DFT results

We ran PBEsol on Al3In2As3Sb2 (Cm) and found that its mean distance from In to its 4 nearest neighbours is 2.659 Å and its mean distance from Al to its 4 nearest neighbours is 2.578 Å.

When AlInN2 (Cm, No. 8) is calculated with PBEsol, the mean distance from In to its 4 nearest neighbours is 2.157 Å.

When In3GaAlP2As3 (Cm) is calculated with r2SCAN, the mean distance from In to its 4 nearest neighbours is 2.596 Å and the mean distance from Ga to its 4 nearest neighbours is 2.436 Å.

We ran r2SCAN on As8Ga5In3 (Cm, No. 8) and found that its mean distance from In to its 4 nearest neighbours is 2.617 Å.

We ran PBEsol on AlAs3In4Sb2 (Cm, No. 8) and found that its mean distance from In to its 4 nearest neighbours is 2.709 Å and its mean distance from Al to its 4 nearest neighbours is 2.550 Å.

When AlIn3Ga2Se4S2 (Cm) is calculated with PBE+D3(BJ), the mean distance from In to its 4 nearest neighbours is 2.656 Å and the mean distance from Al to its 4 nearest neighbours is 2.412 Å.

When Al2As4GaIn2P (Cm, No. 8) is calculated with PBE, the mean distance from In to its 4 nearest neighbours is 2.639 Å and the mean distance from Ga to its 4 nearest neighbours is 2.475 Å.

When As2Ga2In3P3 (Cm, No. 8) is calculated with PBE, the mean distance from In to its 4 nearest neighbours is 2.609 Å.